Relaxed structures from a DFT study of interstitial H at the Si core of the 90° Shockley partial in SiC (F-43m)

They can include metastable forms and reference structures, such as a clean host or a free molecule. Learned potentials proposed many of the starting structures, and made any amorphous part.

The defect in the dipole's cell (C288HSi288, charge -1), relaxed in r2SCAN:
577
Lattice="15.0888 -15.1411 0.0158 16.9147 15.1411 -0.0209 0 0 12.3218" pbc="T T T"
Si 17.459 -12.285 0.013
C 12.054 -10.416 0.012
C 17.394 -10.397 0.009
Si 13.836 -9.776 0.011
C 8.441 -7.886 0.019
C 13.822 -7.882 0.008
Si 15.606 -7.251 0.006
C 15.643 -5.362 0.005
C 20.927 -5.381 0.005
Si 22.7 -4.788 0.021
Si 6.609 -4.685 0.015
Si 17.429 -4.732 0.003
C 22.753 -2.901 0.023
C 27.846 -2.917 0.007
C 6.55 -2.792 0.011
C 17.537 -2.843 0
Si 2.879 -2.196 0.013
Si 14.021 -2.191 0.002
C 2.616 -0.308 0.035
C 14.298 -0.307 -0.002
Si 0.813 0.321 0.006
Si 6.059 0.365 0.022
C 16.281 2.214 -0.004
C 27.268 2.157 0.006
Si 18.079 2.843 -0.007
Si 29.045 2.83 -0.005
Si 12.812 2.884 -0.006
C 18.154 4.735 0
C 23.548 4.681 0.029
C 12.867 4.76 0.003
Si 25.351 5.331 0.006
Si 14.627 5.375 0.001
Si 19.95 5.356 0.005
C 9.34 7.241 -0.004
C 14.636 7.255 0.005
C 19.967 7.254 0.003
Si 11.104 7.849 0.018
Si 16.4 7.888 -0.001
Si 21.757 7.89 0.008
C 11.082 9.714 0.047
C 16.363 9.775 -0.004
C 21.733 9.792 -0.002
Si 12.827 10.354 0.005
Si 18.129 10.41 -0.006
C 18.032 12.299 -0.014
Si 14.471 12.907 -0.017
H 10.152 -1.153 0.059
Si 10.875 0.4 0.128
Si 23.544 2.756 0.065
Si 24.523 -2.325 0.17
C 25.057 -0.501 0.606
Si 8.813 0.54 1.192
C 26.591 -0.494 1.316
C 13.053 -12.936 1.548
C 14.738 -10.406 1.55
C 20.03 -10.365 1.532
Si 16.506 -9.77 1.549
C 11.13 -7.89 1.549
C 16.491 -7.884 1.546
C 21.775 -7.88 1.538
Si 23.547 -7.296 1.549
Si 12.927 -7.249 1.549
Si 18.261 -7.25 1.544
C 12.963 -5.351 1.547
C 18.291 -5.368 1.543
Si 20.066 -4.753 1.545
Si 9.355 -4.686 1.527
Si 14.766 -4.724 1.545
C 20.149 -2.869 1.539
C 9.388 -2.801 1.495
C 14.876 -2.833 1.545
Si 16.69 -2.202 1.538
Si 11.293 -2.126 1.491
C 22.173 -0.382 1.489
C 16.938 -0.316 1.524
Si 18.759 0.311 1.497
Si 30.175 0.312 1.512
C 3.259 2.229 1.536
C 13.652 2.226 1.537
C 18.961 2.199 1.527
C 8.429 2.342 1.479
Si 20.793 2.804 1.533
Si 4.983 2.904 1.519
Si 10.202 2.927 1.508
Si 15.423 2.852 1.537
C 15.497 4.74 1.541
C 20.845 4.708 1.543
C 26.244 4.665 1.54
C 10.22 4.788 1.534
Si 6.697 5.402 1.509
Si 11.987 5.375 1.54
Si 17.274 5.369 1.54
C 17.291 7.26 1.541
Si 13.747 7.871 1.546
Si 19.071 7.892 1.541
C 13.714 9.749 1.548
C 19.041 9.788 1.537
Si 15.463 10.395 1.536
Si 20.823 10.433 1.536
C 15.371 12.281 1.525
Si 17.111 12.93 1.525
C 16.888 14.821 1.52
Si 14.815 -12.295 1.552
Si 11.132 -9.803 1.553
Si 7.54 -7.236 1.56
C 23.542 -5.446 1.558
C 7.54 -5.316 1.551
Si 25.292 -4.84 1.624
C 3.827 -2.812 1.557
Si 21.924 -2.273 1.553
Si 26.965 -2.33 1.555
Si 5.622 -2.145 1.565
C 5.336 -0.256 1.617
C 11.779 -0.293 1.605
Si 3.485 0.342 1.566
Si 13.499 0.335 1.556
Si 26.269 2.728 1.553
Si 22.652 5.327 1.568
C 11.989 7.242 1.555
C 22.663 7.246 1.551
C 25.264 -2.996 1.714
C 24.384 2.106 1.657
Si 23.92 0.232 1.869
C 9.092 -0.29 2.898
Si 8.596 -2.122 3.03
C 29.279 -0.337 3.012
Si 21.34 0.268 3.018
Si 27.403 0.264 2.964
Si 7.573 2.956 3.02
C 7.577 4.809 3.047
C 15.715 -12.927 3.091
Si 17.465 -12.287 3.094
C 12.051 -10.423 3.09
C 17.395 -10.402 3.088
Si 13.834 -9.781 3.089
Si 19.15 -9.76 3.083
C 8.441 -7.889 3.098
C 13.823 -7.887 3.087
C 19.131 -7.887 3.083
Si 15.606 -7.254 3.085
Si 20.895 -7.274 3.08
Si 10.239 -7.235 3.09
C 15.644 -5.365 3.083
C 20.903 -5.416 3.084
C 10.258 -5.321 3.081
Si 22.669 -4.847 3.091
Si 12.075 -4.695 3.085
Si 17.429 -4.734 3.082
Si 6.651 -4.64 3.094
C 22.676 -3.02 3.089
C 27.849 -2.904 3.102
C 12.152 -2.802 3.084
C 17.534 -2.847 3.078
C 6.639 -2.676 3.098
Si 2.87 -2.198 3.089
Si 14.008 -2.188 3.084
Si 19.323 -2.223 3.076
C 2.624 -0.307 3.09
C 14.302 -0.306 3.109
C 19.548 -0.335 3.055
Si 0.825 0.323 3.072
Si 10.867 0.346 3.075
Si 16.102 0.323 3.083
C 11.012 2.238 3.055
C 16.286 2.213 3.076
C 21.659 2.156 3.096
C 27.244 2.162 3.066
C 5.818 2.353 3.073
Si 18.085 2.84 3.072
Si 29.033 2.819 3.062
Si 12.786 2.852 3.069
C 12.846 4.736 3.081
C 18.159 4.735 3.078
C 23.545 4.679 3.129
Si 25.352 5.328 3.088
Si 9.344 5.394 3.069
Si 14.617 5.362 3.08
Si 19.955 5.357 3.082
C 14.629 7.245 3.084
C 9.339 7.251 3.08
C 19.975 7.263 3.081
Si 11.107 7.844 3.1
Si 16.395 7.882 3.08
Si 21.77 7.904 3.086
C 11.091 9.698 3.129
C 16.36 9.77 3.077
C 21.759 9.826 3.078
Si 12.827 10.357 3.094
Si 18.125 10.406 3.074
C 18.026 12.296 3.066
Si 14.466 12.916 3.056
Si 6.017 0.501 3.218
Si 23.532 2.757 3.186
Si 24.357 -2.349 3.267
C 23.845 -0.515 3.731
Si 8.11 0.503 4.253
C 22.306 -0.503 4.403
C 26.734 -0.381 4.549
C 13.038 -12.94 4.624
Si 14.809 -12.3 4.629
C 14.734 -10.41 4.63
C 20.028 -10.363 4.633
Si 11.151 -9.782 4.632
Si 16.504 -9.773 4.628
C 11.141 -7.879 4.628
C 16.488 -7.887 4.626
C 21.776 -7.878 4.622
Si 18.258 -7.254 4.623
Si 23.547 -7.285 4.636
Si 7.544 -7.232 4.638
Si 12.935 -7.245 4.626
C 12.971 -5.352 4.621
C 18.286 -5.375 4.623
C 23.544 -5.429 4.644
C 7.548 -5.303 4.635
Si 20.059 -4.767 4.622
Si 9.367 -4.664 4.626
Si 14.772 -4.727 4.622
C 20.135 -2.893 4.619
C 3.805 -2.833 4.627
C 14.882 -2.839 4.619
C 9.401 -2.738 4.629
Si 21.906 -2.329 4.61
Si 26.96 -2.273 4.632
Si 11.296 -2.153 4.643
Si 16.693 -2.204 4.618
Si 5.576 -2.147 4.63
C 16.942 -0.318 4.618
Si 3.421 0.334 4.649
Si 13.433 0.339 4.641
Si 18.742 0.314 4.601
Si 30.154 0.309 4.572
C 3.252 2.229 4.625
C 13.635 2.223 4.617
C 18.949 2.205 4.615
C 8.436 2.319 4.55
Si 15.42 2.845 4.614
Si 20.775 2.819 4.62
Si 26.34 2.807 4.638
Si 4.978 2.909 4.623
Si 10.194 2.898 4.592
C 15.492 4.735 4.62
C 20.839 4.72 4.627
C 26.28 4.709 4.624
C 10.214 4.767 4.607
Si 22.647 5.341 4.65
Si 6.698 5.402 4.596
Si 11.983 5.368 4.623
Si 17.273 5.364 4.618
C 11.986 7.235 4.637
C 17.288 7.255 4.62
C 22.664 7.258 4.632
Si 13.747 7.866 4.626
Si 19.069 7.886 4.62
C 13.716 9.741 4.627
C 19.035 9.779 4.615
Si 15.462 10.396 4.616
Si 20.815 10.421 4.615
C 15.37 12.286 4.603
Si 17.111 12.931 4.603
C 16.889 14.824 4.586
Si 25.301 -4.828 4.683
C 25.278 -2.975 4.739
C 5.164 -0.284 4.685
C 11.573 -0.266 4.689
C 24.558 2.14 4.742
Si 24.989 0.258 4.954
C 7.826 -0.284 5.97
Si 21.514 0.259 6.047
Si 8.323 -2.139 6.099
C 19.637 -0.338 6.1
C 29.361 -0.34 6.127
Si 16.093 0.322 6.148
Si 27.568 0.263 6.082
C 21.691 2.158 6.137
C 5.873 2.256 6.147
C 11.069 2.348 6.15
Si 7.59 2.93 6.104
C 7.578 4.789 6.129
Si 9.344 5.385 6.146
C 18.03 12.298 6.148
Si 14.471 12.907 6.144
C 15.708 -12.927 6.173
Si 17.459 -12.285 6.175
C 12.055 -10.417 6.173
C 17.394 -10.397 6.17
Si 13.837 -9.777 6.172
Si 19.148 -9.743 6.164
C 8.443 -7.882 6.18
C 13.823 -7.883 6.169
C 19.136 -7.869 6.164
Si 15.607 -7.252 6.167
Si 20.905 -7.254 6.162
Si 10.243 -7.24 6.167
C 15.644 -5.362 6.165
C 20.927 -5.38 6.166
C 10.273 -5.33 6.155
Si 22.7 -4.788 6.182
Si 6.602 -4.694 6.175
Si 12.091 -4.711 6.162
Si 17.43 -4.733 6.163
C 22.753 -2.901 6.184
C 27.846 -2.917 6.168
C 6.524 -2.804 6.17
C 12.195 -2.821 6.159
C 17.538 -2.844 6.159
Si 2.875 -2.196 6.174
Si 14.031 -2.197 6.16
Si 19.335 -2.221 6.151
C 2.615 -0.308 6.196
C 14.297 -0.313 6.158
Si 0.812 0.321 6.167
Si 6.053 0.359 6.182
C 16.279 2.212 6.156
C 27.268 2.157 6.167
Si 18.079 2.842 6.154
Si 23.544 2.757 6.226
Si 29.045 2.829 6.156
Si 12.822 2.897 6.157
C 18.153 4.734 6.161
C 23.549 4.682 6.19
C 12.866 4.765 6.164
Si 25.352 5.332 6.167
Si 14.628 5.376 6.162
Si 19.949 5.355 6.165
C 9.339 7.242 6.156
C 14.636 7.255 6.166
C 19.966 7.253 6.164
Si 11.104 7.85 6.179
Si 16.4 7.887 6.161
Si 21.756 7.889 6.169
C 11.081 9.714 6.207
C 16.362 9.775 6.157
C 21.73 9.789 6.159
Si 12.827 10.354 6.166
Si 18.127 10.409 6.155
Si 24.523 -2.325 6.331
Si 10.915 0.499 6.293
C 25.057 -0.501 6.767
Si 8.819 0.502 7.336
C 26.591 -0.494 7.477
C 9.411 -2.732 7.611
C 22.173 -0.382 7.649
C 8.449 2.319 7.629
C 13.053 -12.936 7.709
Si 14.815 -12.295 7.713
C 14.738 -10.406 7.711
C 20.03 -10.367 7.693
Si 11.133 -9.803 7.714
Si 16.506 -9.77 7.71
C 11.131 -7.889 7.709
C 16.491 -7.883 7.707
C 21.775 -7.882 7.698
Si 23.546 -7.295 7.71
Si 7.546 -7.229 7.722
Si 12.93 -7.25 7.71
Si 18.261 -7.249 7.705
C 12.966 -5.35 7.71
C 18.291 -5.368 7.704
C 23.542 -5.446 7.719
C 7.55 -5.298 7.711
Si 20.065 -4.753 7.706
Si 9.37 -4.659 7.673
Si 14.77 -4.726 7.707
C 20.149 -2.868 7.7
C 3.824 -2.813 7.718
C 14.88 -2.835 7.707
Si 21.924 -2.273 7.714
Si 26.965 -2.33 7.716
Si 16.694 -2.203 7.698
Si 5.612 -2.145 7.734
Si 11.343 -2.149 7.691
C 11.761 -0.296 7.739
C 16.943 -0.317 7.682
Si 3.484 0.342 7.728
Si 13.505 0.328 7.715
Si 18.763 0.311 7.656
Si 30.175 0.311 7.674
C 3.26 2.229 7.696
C 13.649 2.222 7.698
C 18.963 2.2 7.687
Si 26.27 2.728 7.714
Si 15.425 2.849 7.699
Si 20.795 2.805 7.694
Si 4.984 2.902 7.68
Si 10.201 2.947 7.684
C 15.496 4.738 7.702
C 20.847 4.71 7.703
C 26.244 4.666 7.701
C 10.219 4.797 7.697
Si 22.654 5.33 7.729
Si 6.698 5.401 7.669
Si 11.989 5.38 7.704
Si 17.274 5.368 7.701
C 11.988 7.244 7.716
C 17.29 7.26 7.702
C 22.667 7.253 7.712
Si 13.747 7.872 7.707
Si 19.071 7.891 7.702
C 13.714 9.75 7.709
C 19.04 9.787 7.698
Si 15.463 10.395 7.698
Si 20.822 10.431 7.698
C 15.371 12.281 7.686
Si 17.111 12.93 7.686
C 16.888 14.821 7.682
Si 25.291 -4.84 7.786
C 5.336 -0.257 7.778
C 24.384 2.107 7.818
C 25.263 -2.996 7.875
Si 23.92 0.232 8.03
C 9.104 -0.278 9.065
Si 27.403 0.264 9.125
C 17.395 -10.402 9.249
Si 19.15 -9.76 9.243
C 13.823 -7.886 9.249
C 19.131 -7.887 9.244
Si 15.606 -7.253 9.247
Si 20.895 -7.274 9.241
Si 10.239 -7.23 9.246
C 15.644 -5.364 9.246
C 20.903 -5.416 9.245
C 10.26 -5.31 9.232
Si 17.429 -4.733 9.244
C 22.676 -3.02 9.25
C 17.535 -2.846 9.24
Si 19.324 -2.223 9.237
Si 8.605 -2.11 9.188
C 19.548 -0.334 9.216
C 29.279 -0.337 9.173
Si 0.825 0.323 9.234
Si 16.109 0.323 9.241
Si 21.341 0.268 9.179
Si 10.886 0.353 9.247
C 11.016 2.245 9.214
C 16.289 2.214 9.236
C 27.244 2.163 9.227
C 5.823 2.351 9.232
Si 18.087 2.841 9.232
Si 29.033 2.819 9.223
Si 7.581 2.946 9.179
Si 12.79 2.855 9.236
C 12.847 4.738 9.242
C 18.16 4.736 9.238
C 7.579 4.803 9.203
Si 25.353 5.33 9.249
Si 9.344 5.396 9.235
Si 14.618 5.363 9.242
Si 19.956 5.359 9.243
C 14.629 7.246 9.245
C 9.338 7.252 9.242
C 19.977 7.265 9.241
Si 16.396 7.883 9.242
Si 21.772 7.906 9.248
C 16.36 9.771 9.238
C 21.762 9.829 9.238
Si 18.125 10.407 9.236
C 18.027 12.296 9.227
Si 14.466 12.916 9.218
C 15.715 -12.926 9.252
Si 17.466 -12.286 9.255
C 12.051 -10.423 9.251
Si 13.834 -9.78 9.25
C 8.443 -7.885 9.259
Si 22.669 -4.847 9.252
Si 12.079 -4.692 9.251
Si 6.654 -4.636 9.259
C 27.848 -2.903 9.263
C 12.161 -2.797 9.263
C 6.644 -2.671 9.254
Si 2.872 -2.198 9.254
Si 14.018 -2.187 9.25
C 2.625 -0.307 9.252
C 14.315 -0.306 9.262
C 21.659 2.157 9.257
Si 23.533 2.758 9.346
C 23.546 4.681 9.29
Si 11.107 7.845 9.263
C 11.091 9.699 9.29
Si 12.827 10.357 9.255
Si 24.357 -2.349 9.428
Si 6.022 0.499 9.382
C 23.845 -0.514 9.892
Si 8.117 0.512 10.424
C 22.305 -0.502 10.565
C 26.734 -0.381 10.709
Si 30.154 0.309 10.733
C 8.437 2.327 10.713
C 16.889 14.824 10.747
C 13.039 -12.939 10.785
Si 14.809 -12.3 10.79
C 14.734 -10.409 10.791
C 20.029 -10.362 10.792
Si 11.15 -9.78 10.792
Si 16.504 -9.773 10.79
C 11.14 -7.875 10.786
C 16.488 -7.887 10.788
C 21.777 -7.879 10.781
Si 18.258 -7.254 10.784
Si 23.547 -7.285 10.798
Si 7.542 -7.232 10.801
Si 12.933 -7.244 10.787
C 12.969 -5.35 10.784
C 18.286 -5.375 10.785
C 23.544 -5.429 10.805
C 7.546 -5.308 10.796
Si 20.059 -4.767 10.783
Si 25.301 -4.828 10.844
Si 9.361 -4.67 10.781
Si 14.77 -4.724 10.786
C 20.135 -2.892 10.781
C 3.813 -2.829 10.788
C 9.396 -2.768 10.76
C 14.883 -2.837 10.784
Si 21.906 -2.329 10.772
Si 26.96 -2.273 10.793
Si 16.693 -2.202 10.781
Si 5.591 -2.145 10.801
Si 11.273 -2.119 10.838
C 5.168 -0.281 10.848
C 16.943 -0.317 10.78
C 11.635 -0.238 10.816
Si 3.424 0.334 10.81
Si 13.449 0.35 10.792
Si 18.742 0.315 10.763
C 3.253 2.229 10.785
C 13.647 2.23 10.776
C 18.95 2.206 10.777
Si 15.424 2.85 10.776
Si 20.775 2.819 10.781
Si 26.339 2.807 10.799
Si 4.979 2.909 10.783
Si 10.202 2.891 10.766
C 15.496 4.738 10.78
C 20.839 4.72 10.788
C 26.279 4.71 10.784
C 10.215 4.765 10.769
Si 22.647 5.341 10.811
Si 6.699 5.401 10.755
Si 11.983 5.366 10.787
Si 17.275 5.366 10.779
C 11.987 7.235 10.798
C 17.29 7.257 10.781
C 22.663 7.257 10.793
Si 13.747 7.866 10.788
Si 19.07 7.888 10.782
C 13.716 9.742 10.788
C 19.038 9.781 10.776
Si 15.462 10.396 10.777
Si 20.819 10.424 10.778
C 15.37 12.286 10.764
Si 17.112 12.932 10.765
C 25.278 -2.975 10.9
C 24.558 2.141 10.903
Si 24.989 0.258 11.115
C 7.83 -0.263 12.139
Si 21.512 0.259 12.209
Si 27.568 0.263 12.243
C 15.709 -12.927 12.333
Si 19.148 -9.743 12.325
C 19.136 -7.869 12.325
Si 20.906 -7.255 12.322
Si 10.24 -7.239 12.328
C 10.266 -5.334 12.317
Si 12.083 -4.705 12.324
C 12.195 -2.823 12.319
Si 19.334 -2.22 12.313
Si 8.399 -2.111 12.272
C 19.636 -0.338 12.262
C 29.361 -0.34 12.288
Si 16.091 0.324 12.31
C 21.69 2.157 12.298
C 5.868 2.261 12.308
C 11.07 2.312 12.304
Si 7.584 2.937 12.267
C 7.577 4.795 12.288
Si 9.346 5.383 12.307
